Computed values

When the (100) surface of Hf2In5 (P4/mbm) (15.3 Å film) is calculated with TASK, the WF is 3.5 eV. We ran BEEF-vdW on the (11-20) hexagonal Ta2CN surface (P-6m2) (4.5 Å thick film) and found that its WF is 4.4 eV. When the (100) tetragonal Pd5Ag4 surface (I4/mmm) (8.4 Å thick film) is calculated with hybrid DFT (HSE06), the WF is 4.6 eV. We ran r2SCAN+D3(BJ)-ATM+SOC on the (10-10) surface of La3RhAl3Ge2 (P-62m) (12.5 Å film) and found that its WF is 2.6 eV.